Q: What does HISS give for MgO2Zn(100) (space group P-4m2) (8.1 Å thin film) (remark: doubtful: it includes the strain energy of another functional's geometry)?
A: The surface energy is 1.29 J/m2.

Task: estimate the r2SCAN meta-GGA result for InSn4Sr(010) (space group Immm) (14.0 Å thin film) (remark: doubtful: it includes the strain energy of another functional's geometry).
Answer: surface energy 0.61 J/m2

Task: estimate the PET-OMat-S (machine-learned potential) result for Hf2N6Sc3Zr(010) (space group C2/m) (14.3 Å thin film).
Answer: surface energy 2.61 J/m2

Task: estimate the r2SCAN meta-GGA result for the (10-10) surface of CaCuSn (space group P-62m) (12.7 Å film).
Answer: surface energy 0.96 J/m2

Q: What does r2SCAN meta-GGA give for the (110) surface of MgLaZnIn (space group F-43m) (12.8 Å film)?
A: The surface energy is 0.80 J/m2.

Task: estimate the DFT (PBEsol) result for the (100) surface of RuNi4Al5 (space group C2/m) (17.8 Å film).
Answer: surface energy 2.13 J/m2

Q: What does DFT (PBEsol) give for AlP3Si(001) (space group Pnma) (6.1 Å thin film)?
A: The surface energy is 0.49 J/m2.

Q: What does PET-OMat-S (machine-learned potential) give for Ge2Hf3Ni(100) (space group Pnma) (15.9 Å thin film)?
A: The surface energy is 1.63 J/m2.

Q: What does HISS give for AsTe2(11-20) (space group P-3m1) (14.5 Å thin film) (remark: doubtful: it includes the strain energy of another functional's geometry)?
A: The surface energy is 0.17 J/m2.

Q: What does DFT (PBEsol) give for the (11-20) surface of CaRhSb2 (space group R3m) (6.4 Å film)?
A: The surface energy is 0.83 J/m2.

Task: estimate the HSE06 hybrid DFT result for PS2Sc4Si(100) (space group I-4m2) (5.2 Å thin film) (remark: doubtful: it includes the strain energy of another functional's geometry).
Answer: surface energy 0.78 J/m2

Q: What does PET-OMat-S (machine-learned potential) give for CuSe2Y(11-20) (space group P3m1) (4.0 Å thin film)?
A: The surface energy is 0.42 J/m2.